First-principles data

Calculations on H_i near the a-ZrO2/a-Al2O3 interface (5.8 Å into the amorphous ZrO2 from interface 2, bonded to 1 O at charge +1, bonded to 2 Zr at charge -1) with HSE06 (remark: one site in one model; a metastable level; the glass itself may hold the carrier; the H stays a proton, with its electrons on the stack's own atoms; its depth differs with its charge; this method missed its lab check) yield a transition level above valence band of amorphous ZrO2 (+1/0) of 5.04 eV, a transition level below conduction band of amorphous ZrO2 (+1/0) of 0.02 eV, a transition level above valence band of amorphous Al2O3 (+1/0) of 4.67 eV and a transition level below conduction band of amorphous Al2O3 (+1/0) of 0.77 eV.